First-principles data

Formula  Symmetry  Case  Method  Remark  Result
A-La2O3  -  substitutional C on the La site, total magnetic moment 1 μB for q = -2 and 2 μB for q = -3, metastable configuration at q = -3  HISS + one-dimensional multiphonon theory with HSE06 coupling  it has rearranged away from the named sites; one charge is never the lowest (negative U); the same atoms are lower as another defect; such values missed their lab check badly, and real capture can be far faster  direct multiphonon capture cross-section at 300 K (electron capture at charge -2) 1.1e-18 cm²
diamond cubic Si  Fd-3m  C on Si's site next to C on Si's site, net spin 1 μB at charge -1 and 0 μB at charge -2  HISS + one-dimensional multiphonon theory with HSE06 coupling  the pair isn't bound at some charges; such values missed their lab check badly, and real capture can be far faster  direct multiphonon capture cross-section at 300 K (electron capture at charge -1) 1.2e-16 cm²
monoclinic HfO2  P21/c  Sc on Hf's site next to interstitial Cu, net spin 1 μB at charge +1 and 0 μB at charge 0  r2SCAN + one-dimensional multiphonon theory with HSE06 coupling  the host also self-traps holes; from an extrapolated curve; such values missed their lab check badly, and real capture can be far faster  direct multiphonon capture cross-section at 300 K (hole capture at charge 0) 3.4e-16 cm²
α-Al2O3  R-3c  interstitial Fe, net spin 2 μB at charge +2 and 3 μB at charge +1, in a metastable form at charge +2  HISS + one-dimensional multiphonon theory with HSE06 coupling  a lower electronic state was found; other routes probably dominate; depends on where the coupling is taken; such values missed their lab check badly, and real capture can be far faster  direct multiphonon capture cross-section at 300 K (electron capture at charge +2) 3.7e-22 cm²
beta-Ga2O3  C2/m  N on O's site next to a vacancy of O, on the O site with 4 Ga neighbours at a mean 2.01 Å and the O site with 3 Ga neighbours at a mean 1.87 Å, net spin 1 μB at charge 0 and 0 μB at charge -1, in a metastable form at charge 0  DD-r2SCAN + one-dimensional multiphonon theory with HSE06 coupling  one charge is never the lowest (negative U); the host also self-traps holes; from an extrapolated curve; other routes probably dominate; such values missed their lab check badly, and real capture can be far faster  direct multiphonon capture cross-section at 300 K (hole capture at charge -1) 3.6e-21 cm²
wurtzite AlN  P63mc, hexagonal  substitutional Mo on the Al site, spin-polarized, total moment 1 μB at charge state +2 and 2 μB at charge state +1  HISS + one-dimensional multiphonon theory with HSE06 coupling  from an extrapolated curve; other routes probably dominate; such values missed their lab check badly, and real capture can be far faster  direct multiphonon capture cross-section at 300 K (hole capture at charge +1) 2e-23 cm²
anatase TiO2  I41/amd, tetragonal  substitutional Sc on the Ti site, spin-polarized, total moment 1 μB at charge state 0 and 0 μB at charge state -1  HSE06 + one-dimensional multiphonon theory  the same atoms are lower as another defect; other routes probably dominate; such values missed their lab check badly, and real capture can be far faster  direct multiphonon capture cross-section at 300 K (electron capture at charge 0) 3.1e-23 cm²; direct multiphonon capture cross-section at 150 K (electron capture at charge 0) 8.2e-24 cm²; direct multiphonon capture cross-section at 450 K (electron capture at charge 0) 1.2e-22 cm²; direct multiphonon capture coefficient at 300 K (electron capture at charge 0) 3.9e-16 cm³/s; activation energy of the capture cross-section near 300 K (electron capture at charge 0) 0.08 eV
β-Si3N4  P63/m  Ge on Si's site next to interstitial H, net spin 0 μB at charge +1 and 1 μB at charge 0  DD-r2SCAN + one-dimensional multiphonon theory with HSE06 coupling  it has rearranged away from the named sites; one charge is never the lowest (negative U); one vibration describes it poorly; the carrier changes its orbital on the way; such values missed their lab check badly, and real capture can be far faster  direct multiphonon capture cross-section at 300 K (hole capture at charge 0) 2.1e-20 cm²
diamond-cubic Ge  -  defect pair of C at a substitutional site and N at a substitutional site, spin-polarized, total moment 1 μB at charge state -2 and 0 μB at charge state -3  HSE06 + one-dimensional multiphonon theory  it has rearranged away from the named sites; one charge is never the lowest (negative U); depends on the cell's size; such values missed their lab check badly, and real capture can be far faster  direct multiphonon capture cross-section at 300 K (electron capture at charge -2) 1.6e-16 cm²; direct multiphonon capture cross-section at 150 K (electron capture at charge -2) 6.8e-17 cm²; direct multiphonon capture cross-section at 450 K (electron capture at charge -2) 2e-16 cm²; direct multiphonon capture coefficient at 300 K (electron capture at charge -2) 4e-09 cm³/s; activation energy of the capture cross-section near 300 K (electron capture at charge -2) 0.02 eV
zinc-blende GaAs  F-43m, cubic  substitutional Bi on the Ga site, spin-polarized, total moment 0 μB at charge state +2 and 1 μB at charge state +1  HSE06 + one-dimensional multiphonon theory  other routes probably dominate; depends on where the coupling is taken; such values missed their lab check badly, and real capture can be far faster  direct multiphonon capture cross-section at 300 K (hole capture at charge +1) 1.9e-19 cm²; direct multiphonon capture cross-section at 150 K (hole capture at charge +1) 3.2e-20 cm²; direct multiphonon capture cross-section at 450 K (hole capture at charge +1) 4.7e-19 cm²; direct multiphonon capture coefficient at 300 K (hole capture at charge +1) 3e-12 cm³/s; activation energy of the capture cross-section near 300 K (hole capture at charge +1) 0.06 eV
diamond (C)  -  defect pair of Ge at a substitutional site and Mg at a substitutional site, spin-polarized, total moment 0 μB at charge state 0 and 1 μB at charge state -1  HISS + one-dimensional multiphonon theory with HSE06 coupling  it has rearranged away from the named sites; the carrier changes its orbital on the way; from an extrapolated curve; such values missed their lab check badly, and real capture can be far faster  direct multiphonon capture cross-section at 300 K (electron capture at charge 0) 5.9e-17 cm²
m-ZrO2  -  substitutional Fe on the Zr site, spin-polarized, total moment 4 μB at charge state 0 and 5 μB at charge state -1  DD-r2SCAN + one-dimensional multiphonon theory with HSE06 coupling  the spin is unsure; the host also self-traps holes; from an extrapolated curve; near or past the s-wave limit, so it only shows fast capture; such values missed their lab check badly, and real capture can be far faster  direct multiphonon capture cross-section at 300 K (hole capture at charge -1) 3.7e-14 cm²
4H-SiC  P63mc  Ge on Si's site next to a vacancy of C, on the hexagonal site of Si and the quasi-cubic site of C, net spin 1 μB at charge +1 and 0 μB at charge 0  DD-r2SCAN + one-dimensional multiphonon theory with HSE06 coupling  a lower electronic state was found; such values missed their lab check badly, and real capture can be far faster  direct multiphonon capture cross-section at 300 K (hole capture at charge 0) 1.1e-19 cm²
rutile SnO2  -  substitutional Ga on the Sn site, spin-polarized, total moment 1 μB at charge state 0 and 0 μB at charge state -1  DD-r2SCAN + one-dimensional multiphonon theory with HSE06 coupling  the carrier changes its orbital on the way; other routes probably dominate; such values missed their lab check badly, and real capture can be far faster  direct multiphonon capture cross-section at 300 K (electron capture at charge 0) 5.7e-23 cm²
ZnGaInO4  P2/m, monoclinic  defect pair of a Zn-on-Ga antisite and a vacancy on the Ga sublattice, ordered cation arrangement, net magnetization 1 μB (q = -1), 0 μB (q = -2)  HSE06 + one-dimensional multiphonon theory  one charge is never the lowest (negative U); the spin is unsure; the pair isn't bound at some charges; one vibration describes it poorly; from an extrapolated curve; other routes probably dominate; such values missed their lab check badly, and real capture can be far faster  direct multiphonon capture cross-section at 300 K (hole capture at charge -2) 3.7e-15 cm²; direct multiphonon capture cross-section at 150 K (hole capture at charge -2) 1.9e-15 cm²; direct multiphonon capture cross-section at 450 K (hole capture at charge -2) 6.5e-15 cm²; direct multiphonon capture coefficient at 300 K (hole capture at charge -2) 3e-08 cm³/s; activation energy of the capture cross-section near 300 K (hole capture at charge -2) 0.04 eV
tetragonal TiSrO3  I4/mcm, tetragonal  substitutional Mo on the Ti site, spin-polarized, total moment 1 μB at charge state +1 and 2 μB at charge state 0  DD-r2SCAN + one-dimensional multiphonon theory with HSE06 coupling  the carrier changes its orbital on the way; depends on the cell's size; may include a distortion of the host itself; near or past the s-wave limit, so it only shows fast capture; such values missed their lab check badly, and real capture can be far faster  direct multiphonon capture cross-section at 300 K (electron capture at charge +1) 3.6e-14 cm²
zinc-blende InP  F-43m, cubic  substitutional Pt on the In site, spin-polarized, total moment 2 μB at charge state +1 and 3 μB at charge state 0  HISS + one-dimensional multiphonon theory with HSE06 coupling  the spin is unsure; from an extrapolated curve; such values missed their lab check badly, and real capture can be far faster  direct multiphonon capture cross-section at 300 K (hole capture at charge 0) 1.4e-14 cm²
cubic BN  -  N-on-B antisite, spin-polarized, total moment 0 μB at charge state 0 and 1 μB at charge state -1  HSE06 + one-dimensional multiphonon theory  a lower electronic state was found; such values missed their lab check badly, and real capture can be far faster  direct multiphonon capture cross-section at 300 K (electron capture at charge 0) 1.6e-18 cm²; direct multiphonon capture cross-section at 150 K (electron capture at charge 0) 9.5e-19 cm²; direct multiphonon capture cross-section at 450 K (electron capture at charge 0) 5.3e-18 cm²; direct multiphonon capture coefficient at 300 K (electron capture at charge 0) 2.9e-11 cm³/s; activation energy of the capture cross-section near 300 K (electron capture at charge 0) 0.06 eV
molybdenite (MoS2)  P63/mmc, hexagonal  substitutional Cl on the S site, spin-polarized, total moment 0 μB at charge state +1 and 1 μB at charge state 0  HSE06 + one-dimensional multiphonon theory  the carrier changes its orbital on the way; other routes probably dominate; such values missed their lab check badly, and real capture can be far faster  direct multiphonon capture cross-section at 300 K (hole capture at charge 0) 9.1e-20 cm²; direct multiphonon capture cross-section at 150 K (hole capture at charge 0) 3.8e-21 cm²; direct multiphonon capture cross-section at 450 K (hole capture at charge 0) 4.2e-19 cm²; direct multiphonon capture coefficient at 300 K (hole capture at charge 0) 1.3e-12 cm³/s; activation energy of the capture cross-section near 300 K (hole capture at charge 0) 0.11 eV
zinc-blende ZnSe  F-43m  P on Se's site, net spin 0 μB at charge +1 and 1 μB at charge 0  HISS + one-dimensional multiphonon theory with HSE06 coupling  one vibration describes it poorly; other routes probably dominate; such values missed their lab check badly, and real capture can be far faster  direct multiphonon capture cross-section at 300 K (electron capture at charge +1) 6.1e-18 cm²
wurtzite ZnO  P63mc  vacancy of O next to a vacancy of Zn, net spin 1 μB at charge +1 and 0 μB at charge 0  r2SCAN + one-dimensional multiphonon theory with HSE06 coupling  one charge would lose its carrier to a band; other routes probably dominate; such values missed their lab check badly, and real capture can be far faster  direct multiphonon capture cross-section at 300 K (electron capture at charge +1) 4.5e-22 cm²
wurtzite GaN  P63mc, hexagonal  defect pair of substitutional Be on the Ga site and substitutional Ca on the Ga site, spin-polarized, total moment 1 μB at charge state -1 and 0 μB at charge state -2  HISS + one-dimensional multiphonon theory with HSE06 coupling  the pair isn't bound at some charges; depends on where the coupling is taken; such values missed their lab check badly, and real capture can be far faster  direct multiphonon capture cross-section at 300 K (electron capture at charge -1) 4.6e-24 cm²
cubic Y2O3  -  substitutional Co on the Y site, yttrium site having 6 oxygen neighbours, mean distance 2.28 Å, excess of spin-up over spin-down worth 6 μB at charge +2 and 5 μB at charge +1, charge +1 relaxed to a metastable form  r2SCAN + one-dimensional multiphonon theory with HSE06 coupling  the same atoms are lower as another defect; the spin is unsure; one charge would lose its carrier to a band; the host also self-traps holes; from an extrapolated curve; such values missed their lab check badly, and real capture can be far faster  direct multiphonon capture cross-section at 300 K (hole capture at charge +1) 2.3e-22 cm²
rutile GeO2  P42/mnm, tetragonal  substitutional Mo on the Ge site, spin-polarized, total moment 0 μB at charge state +2 and 1 μB at charge state +1  HSE06 + one-dimensional multiphonon theory  other routes probably dominate; such values missed their lab check badly, and real capture can be far faster  direct multiphonon capture cross-section at 300 K (electron capture at charge +2) 6.4e-23 cm²; direct multiphonon capture cross-section at 150 K (electron capture at charge +2) 8.8e-24 cm²; direct multiphonon capture cross-section at 450 K (electron capture at charge +2) 6.4e-22 cm²; direct multiphonon capture coefficient at 300 K (electron capture at charge +2) 1.4e-15 cm³/s; activation energy of the capture cross-section near 300 K (electron capture at charge +2) 0.12 eV; direct multiphonon capture cross-section at 300 K (hole capture at charge +1) 7.1e-22 cm²